1. rhombohedral Sb, -2% isotropic strain within the (10-10) plane: DFT (PBE) direction-averaged Drude plasma frequency 2.600 eV, strain energy per atom 4.098 meV/atom, average in-plane stress (tensile positive) -1.266 GPa